Calculated properties

Q: What does HSE06 give for the point defect Li_Hf in HfZrO4 (Cmmm) (remark: this charge state isn't settled)?
A: The shortest Li–O separation, defect charge +1 is 1.87 Å, the off-centre displacement of the Li atom at charge +1 is 0.70 Å, the shortest Li–O separation, defect charge 0 is 1.87 Å, the off-centre displacement of the Li atom at charge 0 is 0.53 Å, the shortest Li–O separation, defect charge -3 is 2.15 Å and the off-centre displacement of the Li atom at charge -3 is 0.07 Å.